Calculations on neutral hydrogen at an interstitial site in Ga7 Pd1 Y2 (#99) (30-atom cell, μ$_{i}$ = μ$_{i}$(pure element)) with r2SCAN+D3(BJ)-ATM (remark: doubtful: it includes the strain energy of another functional's geometry) yield a ΔE$_{f}$ of 0.7 eV.
With PBEsol, we obtain for a hafnium dopant on a niobium site in Ir2 Mg1 Nb2 (#127) (1 out of 12) a substitution energy E$_{sub}$ of -0.6 eV.
With r2SCAN, we obtain for a neutral Li-on-Sc antisite in LiScNiSi (F-43m) (32-atom cell) a computed width of the largest electronic gap close to E$_{F}$ of 0.592 eV and a computed E$_{LUMO}$ − E$_{HOMO}$ of 0.000 eV.
With HSE06, we obtain for C1 S5 Y5 (#12) (remark: doubtful: it includes the strain energy of another functional's geometry) a formation energy from the elements of -2.0 eV per atom.
Calculations on the (11$\bar{2}$0) face of Cu1 Si1 Sr2 (#160) (film thickness 6.2 Å) with PET-OMAD-S (machine-learned potential) yield a surface energy γ of 0.7 J m-2.
With MACE-MPA-0 (machine-learned potential), we obtain for Ca1 O2 Zn1 (#62) a G$_{H}$ of 54.41 GPa, a Young's modulus (Voigt–Reuss–Hill average) of 137.7 GPa, a Poisson's ratio ν$_{H}$ in the Hill approximation of 0.266, a longitudinal sound velocity v$_{l}$ (polycrystalline) of 6.092 km s⁻¹, a speed of sound (shear waves, polycrystal) of 3.442 km s⁻¹ and a Debye temperature Θ$_{D}$ from the average sound velocity of 492.1 K.
With r2SCAN, we obtain for a zinc dopant on an iron site in Fe1 Nb6 Sn1 (#200) (1 out of 4) (remark: doubtful) a substitution energy E$_{sub}$ of -2.2 eV.
Calculations on Mo3 Si2 V3 (#155) with PET-MAD-S 1.6 (machine-learned potential) yield a cell volume per atom of 14 Å^3/atom.
Calculations on F3 In2 O3 Tl1 W1 (#146) with PBEsol yield a formation energy from the elements of -1.8 eV per atom.
Calculations on Mo1 Nb1 W4 (#38) with r2SCAN+SOC yield a density of states within about 0.4 eV of the Fermi energy of 0.393 states/eV per atom.
With HSE06, we obtain for the (100) surface of K3VO4 (I-42m) (5.6 Å film) an average distance from each atom to its closest neighbor of 2.043 angstrom, a film thickness t from the outermost nuclear positions of 4.886 angstrom and a minimum distance between any two atoms of 1.698 angstrom.
Calculations on a slab model of the (001) surface of Ca1 In2 Pd1 (film thickness ~8 Å) with PBEsol yield a WF of 3.9 eV.
Calculations on the (110) face of Mo1 Nb3 W4 (#99) (film thickness 11.2 Å) with r2SCAN+D3(BJ)-ATM+SOC (remark: doubtful: it includes the strain energy of another functional's geometry) yield a surface energy γ of 3.2 J m-2.
Calculations on the (100) face of Nb2 Sc1 Si2 (#127) (film thickness 17.1 Å) with HSE06 (remark: doubtful: it includes the strain energy of another functional's geometry) yield a surface energy γ of 2.8 J m-2.
With r2SCAN, we obtain for the (110) face of Ga2 Mg1 (#139) (film thickness 8.6 Å) a surface energy γ of 0.6 J m-2.
With HISS, we obtain for the (110) face of Pb1 S2 Se1 Sn2 (#36) (film thickness 17.0 Å) (remark: doubtful: the cells may differ in a second way, such as a distortion that only some of them made, so their differences needn't come from the stated change) an electron affinity χ of 3.4 eV.
With r2SCAN, we obtain for the (100) face of Ag1 Pt4 (#12) (film thickness 12.2 Å) a computed E$_{g}$ of 0.0 eV.
With PET-OMat-S (machine-learned potential), we obtain for the (100) surface of Co2PtNi (I4/mmm) (7.2 Å film) a surface energy γ of 2.3 J m-2.
Calculations on tin on a lattice site in body-centered cubic Au (1 out of 54) with TM yield a density of states within about 0.4 eV of the Fermi energy of 0.313 states/eV per atom.
Calculations on the (101) face of Sc5 Si3 (#140) (film thickness 11.9 Å) with HSE06 yield a density of states within about 0.2 eV of the Fermi energy of 0.646 states/eV per atom.
Calculations on B8P6SbAs (Amm2) with GFN1-xTB (tight binding) yield a H$_{V}$ (empirical estimate) of 18.84 GPa, a longitudinal sound velocity v$_{l}$ (polycrystalline) of 9.108 km s⁻¹, a speed of sound (shear waves, polycrystal) of 5.687 km s⁻¹ and a Debye temperature Θ$_{D}$ from the average sound velocity of 801.3 K.
With r2SCAN, we obtain for the (100) surface of Ti2Pd2Ag (P4/mbm) (14.8 Å film) a density of states within about 0.2 eV of the Fermi energy of 1.035 states/eV per atom.
With PBEsol, we obtain for the (110) surface of Fe3Co3Pt2Ni2 (P4mm) (7.9 Å film) a density of states within about 0.2 eV of the Fermi energy of 0.994 states/eV per atom, a spin polarization P close to the Fermi level of -52.53 % and a maximum local spin moment of 2.963 μ_B.
With rVV10, we obtain for a nanosheet of Ge1 Se3 Ti1 (#148) (1L nanosheet) a net magnetization of 0.1 μB/atom.
Calculations on C1 Sc5 Se4 (#87) with LDA yield a density of states within about 0.4 eV of the Fermi energy of 0.483 states/eV per atom.
With PBEsol, we obtain for Ga1 In1 Se3 (#9) a cell volume per atom of 26 Å^3/atom.
Calculations on the (10$\bar{1}$1) face of B1 Rb1 S2 (#167) (film thickness 11.2 Å) with r2SCAN yield an ionization energy of 5.2 eV.
With HSE06, we obtain for ordered Mg$_{0.75}$Cd$_{0.125}$Zn$_{0.125}$O (#12) a cell length a of 19.94 angstrom, a unit-cell parameter b of 3.021 angstrom and a unit-cell edge length c of 5.245 angstrom.
With LDA, we obtain for the (101) surface of AgCu5Zn4 (P4/mmm) (8.6 Å film) a WF of 4.5 eV.
Calculations on a copper dopant on a manganese site in Cr3 Ga1 Mn2 S8 (#166) (1 out of 4) with GAM (remark: doubtful: it includes the strain energy of another functional's geometry) yield a substitution energy E$_{sub}$ of 1.8 eV.
With r2SCAN+D3(BJ), we obtain for a nanosheet of P1 Sb1 (#2) (1L nanosheet) a cleavage energy of 0.4 J m-2.
Calculations on a neutral Ni interstitial in Ba3CaRu2O9 (P63/mmc) (30-atom cell, from the pure elements) with r2SCAN (remark: not the ground state) yield a ΔE$_{f}$ of 1.4 eV.